Simulation summary

Task: estimate the r2SCAN+rVV10 result for the reaction P(SiH3)3(g) + Cl* → P(SiH3)2* + SiH3Cl(g) (exchange with a surface group; the two bonds swap partners) at a surface Ge atom on Cl-covered Ge(111) (1.25 nm² cell) (remark: the saddle covers only part of the step).
Answer: d(P–Ge) at the TS (bond formed) 2.42 Å, d(Si–Cl) at the TS (bond formed) 2.27 Å, transition-state interatomic distance of the P–Si bond broken in the reaction 2.49 Å, transition-state interatomic distance of the Ge–Cl bond broken in the reaction 3.36 Å and lower bound on ν_imag at the transition state 174 cm-1